r2SCAN run on Rb2PbCl6 (Fm-3m) (remark: without LO-TO splitting) finished: highest phonon wavenumber at q = 0 (without LO–TO splitting) = 278 cm⁻¹
LDA run on Ba2CaTe3 (P-3m1) finished: compression modulus = 40 GPa
GFN1-xTB (tight binding) run on W2MoS6 (Cm) (remark: doubtful: it relaxed to a cell whose proportions differ from the given one's by over 8%) finished: lowest optical-branch frequency at the BZ center (negative for an imaginary mode) = 94.37 cm⁻¹
HSE06 run on HgZnO2 (I-42d) finished: calculated smallest direct gap = 0.281 eV